Simulation summary

[r²SCAN] Ge6 La4 Mg7 (C2/m): nearest neighbours (Mg–Ge) = 2.62 Å, nearest neighbours (La–Ge) = 3.15 Å
[r²SCAN+U] Ba2 Cu2 Hg1 O6 Sr1 (P4/mmm): nearest neighbours (Cu–O) = 1.96 Å, nearest neighbours (Hg–O) = 1.97 Å, nearest neighbours (Sr–O) = 2.60 Å, nearest neighbours (Ba–O) = 2.71 Å
[r²SCAN+rVV10] Be1 Bi1 Cs1 Te3 (P21/m): nearest neighbours (Be–Te) = 2.45 Å, nearest neighbours (Bi–Te) = 2.99 Å, nearest neighbours (Cs–Te) = 3.82 Å
[r²SCAN+U+rVV10] TlVCl4 (I41/amd): nearest neighbours (V–Cl) = 2.24 Å, nearest neighbours (Tl–Cl) = 3.19 Å